rev-vdW-DF2 predicts that the band of the antisymmetric Rh-O stretch of O bonded to C and three Rh (mixed with the skeletal bend at Rh bonded to O and 9 Rh; the lower in wavenumber of 2 such; one mode per cell) at the reacting site before the step OMe* + H* → MeOH (earlier: MeOH dissociates at a bond to H) on adsorbate-free Rh(111) (1.0 nm² per periodic cell) (remark: such values missed their lab check in r2SCAN+rVV10) has a harmonic frequency of 308 1/cm.

r2SCAN+rVV10 gives a loss peak (mostly the antisymmetric C-H stretch of CH3 bonded to Si) in the infrared difference spectrum (after less before, reacting groups only, field normal to the surface, 20 cm-1 line width) of the step O-SiMe3* + ZrCp(NMe2)3 → O-Zr(C5H5)(NMe2)2* + SiMe3(NMe2) (earlier: SiMe3(NMe2) binds at O-H and loses NMe2 as HNMe2) on Q³ α-cristobalite SiO₂(101) surface (4.9 SiOH nm⁻²) (1.6 nm² per periodic cell) (remark: such values missed their lab check in r2SCAN+rVV10; the product may have lower forms) a harmonic frequency of 3096 1/cm.

rev-vdW-DF2 gives the band of the antisymmetric Hf-O stretch of O bonded to three Hf and Ru (one mode per cell) at the reacting site after the step O-H* + Ru(EtCp)(dmpd) → O-Ru(EtCp)* + Hdmpd (dmpd = 2,4-dimethylpentadienyl) on hydroxylated m-HfO₂(1̄11) surface (OH coverage: 2.3 nm⁻² terminal, 2.3 nm⁻² bridging) (1.3 nm² per periodic cell) (remark: such values missed their lab check in r2SCAN+rVV10; the product may have lower forms; less sure, as it couples to atoms that were held) a harmonic frequency of 606 1/cm.

PBEsol at r2SCAN's lattice gives O on As's site next to interstitial H in zinc-blende AlAs (F-43m) (charge +2, Cs symmetry, local vibrational mode: the 2nd highest of 7, a bend or wag of H across its bond to O) a vibrational wavenumber in the harmonic approximation using a cell with 64 sites and a single k point of 1044 1/cm.

rev-vdW-DF2 gives the band of the in-plane vibration of H bonded to three Ru (mixed with the up-and-down vibration of H bonded to three Ru; the higher in wavenumber of 2 such; 3 modes per cell) at the reacting site before the step SiH2* → SiH* + H* (earlier: SiH4 dissociates at its bond to H, then the fragment gives H to the face) on adsorbate-free Ru(0001) (1.0 nm² per periodic cell) (remark: such values missed their lab check in r2SCAN+rVV10; one H had left the Si atom beforehand, which the equation doesn't show) an intensity-weighted band center in the harmonic approximation of 737 1/cm.

r2SCAN+rVV10 predicts that the band of the C-H stretch of CH2 bonded to two C (the higher in wavenumber of 2 such; one mode per cell) at the reacting site after the step Ru(chd)(CO)3 → Ru(chd)(CO)2* + CO (chd = 1,3-cyclohexadiene) on OH-terminated α-Al₂O₃(0001) with 15.3 bridging OH nm⁻² (1.4 nm² per periodic cell) (remark: such values missed their lab check in r2SCAN+rVV10; the product may have lower forms) has a harmonic frequency of 3041 1/cm, an anharmonic vibrational frequency in the Morse approximation of 2906 1/cm and a harmonic vibrational frequency upon H-to-D isotopic substitution of 2252 1/cm.

rev-vdW-DF2 predicts that the band of the symmetric Si-Cl stretch of Cl bonded to Si (one mode per cell) at the reacting site after the step SiH2Cl2(g) → SiHCl2* + H* (at the two atoms of one dimer (bare Ge and bare Ge)) on bare Ge(001) slab with the (2×1) reconstruction (2.6 nm² per periodic cell) (remark: the product may have lower forms) has a harmonic frequency of 491 1/cm.

HSE06 at r2SCAN's lattice predicts that a Si_C-Si_C pair in 4H-SiC (#186) (4H polytype, charge +2, Cs symmetry, local vibrational mode: the 2nd highest of 3, mostly of atoms other than the defect's Si, in a phonon gap) (remark: its lab check passed, but had no case like this) has a harmonic vibrational frequency of 664 1/cm.